DFT results

attack of OH⁻ on Si(OH)₃-CH₂SiH₃ (a cluster representing SiC or SiCO) with Si–C cleavage in water, associative pathway, 4 additional explicit waters, etchant concentration 1 mol/L | ωB97M-V/C-PCM//B3LYP-D4 (remark: this method missed its lab check; the change with temperature is unreliable; B3LYP-D4 and ωB97M-V disagree, so the saddle may be misplaced) | common logarithm of the transition-state theory (TST) rate per bond per second in 1 molar etchant at 80 °C: -2.2
reaction SiH(SiH₃)(OH)-SiH₃ + F⁻ (Si-Si cleavage, aqueous, Si cluster model), associative pathway, 3 additional explicit waters, etchant concentration 1 mol/L | LC-ωPBE-D3(BJ)/SMD//B3LYP-D4 (remark: this method missed its lab check; the change with temperature is unreliable; rough, as its top isn't a saddle) | common logarithm of the transition-state theory (TST) rate per bond per second in 1 molar etchant at 80 °C: -0.7
the aqueous cleavage of the Si-Si bond of SiH2(SiH3)-SiH3 (a cluster model of silicon) by HF with HCl, 3 further explicit waters, etchant at 1 mol/L, its parts already together, direct path with no adduct | LC-ωPBE-D3(BJ)/SMD//B3LYP-D4 (remark: this method missed its lab check; the change with temperature is unreliable) | log₁₀(k_TST/s⁻¹) per bond (80 °C, [preassociated etchant] = 1 M): -9.9
rupture by HF in an aqueous medium of the silicon-silicon bond in the Si(GeH₃)(SiH₃)(OH)-SiH₃ cluster used to model SiGe, associative pathway, 3 additional explicit waters, etchant concentration 1 mol/L | r²SCAN-D4/SMD//B3LYP-D4 (remark: this method missed its lab check; the change with temperature is unreliable) | common logarithm of the transition-state theory (TST) rate per bond per second in 1 molar etchant at 80 °C: -2.1
aqueous etch step in which H2O cleaves the Ge-Ge bond of GeH₂(GeH₃)-GeH₃ (cluster model of Ge) with assistance from H₃PO₄, direct reaction in 1 M etchant without forming an adduct, 3 extra explicit solvent waters | r²SCAN-D4/SMD//B3LYP-D4 (remark: this method missed its lab check; the change with temperature is unreliable; ωB97M-V's barriers for Ge and SiGe are far above those from measured etch rates) | common logarithm of the transition-state theory (TST) rate per bond per second in 1 molar etchant at 80 °C: -14.9 | common logarithm of the transition-state theory (TST) rate per bond per second in 1 molar etchant at 160 °C: -11.6
aqueous Si–O scission in a Si(OH)₃-OSiH₃ cluster used to model SiO₂ (H2O as the attacking species, ethylenediamine as the promoter), associative pathway, 3 additional explicit waters, etchant concentration 1 mol/L | LC-ωPBE-D3(BJ)/SMD//B3LYP-D4 (remark: this method missed its lab check; the change with temperature is unreliable) | common logarithm of the transition-state theory (TST) rate per bond per second in 1 molar etchant at 80 °C: 3.7
Si–N bond cleavage by OH⁻ at Si(OH)₂-NH in the Si(OH)₂NH(SiH₂NH)₂ ring (silicon nitride cluster model) in aqueous solution, associative pathway, 3 additional explicit waters, etchant concentration 1 mol/L | ωB97M-V/C-PCM//B3LYP-D4 (remark: this method missed its lab check; the change with temperature is unreliable; ωB97M-V's Si-N barriers are far below those from measured etch rates) | common logarithm of the transition-state theory (TST) rate per bond per second in 1 molar etchant at 80 °C: 3.7
the aqueous cleavage of the Hf-O bond of Hf(OH)3-OY(OH)2(H2O) (a cluster model of doped or mixed HfO2) by HF with H3O⁺, 3 further explicit waters, etchant at 1 mol/L, its parts already together, a path on which the metal first binds the new group | PBE0-D3(BJ)/SMD//B3LYP-D4 (remark: this method missed its lab check; the change with temperature is unreliable; the metal has fewer neighbors than in many solids, so may react far more easily than its film; the metal may hold too few waters; ωB97M-V's barriers on metals are below measured ones; forms with a further bridge, which can be much lower, were left out) | log₁₀(k_TST/s⁻¹) per bond (80 °C, [preassociated etchant] = 1 M): 7.2
the aqueous cleavage of the Si-O bond of Si(CH3)3-OSi(OH)3 (a cluster model of a silylated oxide or low-k film) by H3PO4 with H3O⁺, 3 further explicit waters, etchant at 1 mol/L, its parts already together, direct path with no adduct | r²SCAN-D4/SMD//B3LYP-D4 (remark: this method missed its lab check; the change with temperature is unreliable) | log₁₀(k_TST/s⁻¹) per bond (80 °C, [preassociated etchant] = 1 M): -3.4 | log₁₀(k_TST/s⁻¹) per bond (160 °C, [preassociated etchant] = 1 M): -2.2
the aqueous cleavage of the Si-C bond of Si(OH)3-CH2SiH3 (a cluster model of SiC or SiCO) by acid hydrolysis with H3O⁺, 1 further explicit water, etchant at 1 mol/L, dissociative path | ωB97M-V/C-PCM//B3LYP-D4 (remark: this method missed its lab check; the change with temperature is unreliable; with so few waters the separated reactants lie too high, so the etchant seems too reactive) | common logarithm of the transition-state theory (TST) rate per bond per second in 1 molar etchant at 80 °C: -9.6 | common logarithm of the transition-state theory (TST) rate per bond per second in 1 molar etchant at 160 °C: -6.9
breaking of the Al–O bond in the [Al(OH)₃-OSi(OH)₃]⁻ cluster model of aluminum silicate by aqueous OH⁻, extra explicit H2O: 3, etchant: 1 mol/L, reaction type: hydrolysis | ωB97M-V/C-PCM//B3LYP-D4 (remark: this method missed its lab check; the change with temperature is unreliable; continuum solvation is poor at so high a charge; the metal has fewer neighbors than in many solids, so may react far more easily than its film; the metal may hold too few waters; ωB97M-V's barriers on metals are below measured ones; forms with a further bridge, which can be much lower, were left out) | common logarithm of the transition-state theory (TST) rate per bond per second in 1 molar etchant at 80 °C: 4.9
GeH(GeH₃)F-GeH₃ + CH3COOOH reaction (aqueous Ge-Ge oxidation, cluster model of Ge), 3 extra explicit H2O, [etchant] = 1 M, multistep oxidation pathway | r²SCAN-D4/SMD//B3LYP-D4 (remark: this method missed its lab check; the change with temperature is unreliable; ωB97M-V's barriers for Ge and SiGe are far above those from measured etch rates) | common logarithm of the transition-state theory (TST) rate per bond per second in 1 molar etchant at 80 °C: 0.9
aqueous cleavage of the Si-N bond of Si(NHSiH3)3-NH2 (a cluster model of silicon nitride) by NH2OH (by its O), associative pathway, 3 additional explicit waters, etchant concentration 1 mol/L | r²SCAN-D4/SMD//B3LYP-D4 (remark: this method missed its lab check; the change with temperature is unreliable; ωB97M-V's Si-N barriers are far below those from measured etch rates) | common logarithm of the transition-state theory (TST) rate per bond per second in 1 molar etchant at 80 °C: 2.2
aqueous cleavage of the Si-O bond of SiH(SiH3)2-OH (a cluster model of silicon) by F⁻, associative pathway, 3 additional explicit waters, etchant concentration 1 mol/L | r²SCAN-D4/SMD//B3LYP-D4 (remark: this method missed its lab check; the change with temperature is unreliable) | common logarithm of the transition-state theory (TST) rate per bond per second in 1 molar etchant at 80 °C: 0.0
H₃O⁺-mediated In–O bond hydrolysis in In(OH)₂(H₂O)–OIn(OH)₂(H₂O) (In₂O₃ cluster model) in aqueous solution, extra explicit H2O: 3, etchant: 1 mol/L, reaction type: hydrolysis | LC-ωPBE-D3(BJ)/SMD//B3LYP-D4 (remark: this method missed its lab check; the change with temperature is unreliable; the metal has fewer neighbors than in many solids, so may react far more easily than its film; the metal may hold too few waters; ωB97M-V's barriers on metals are below measured ones; forms with a further bridge, which can be much lower, were left out) | common logarithm of the transition-state theory (TST) rate per bond per second in 1 molar etchant at 80 °C: 5.5 | common logarithm of the transition-state theory (TST) rate per bond per second in 1 molar etchant at 160 °C: 6.8
reaction GeH(SiH₃)F-H + F⁻ (Ge-H cleavage, aqueous, SiGe cluster model), associative pathway, 3 additional explicit waters, etchant concentration 1 mol/L | PBE0-D3(BJ)/SMD//B3LYP-D4 (remark: this method missed its lab check; the change with temperature is unreliable; ωB97M-V's barriers for Ge and SiGe are far above those from measured etch rates) | common logarithm of the transition-state theory (TST) rate per bond per second in 1 molar etchant at 80 °C: -8.7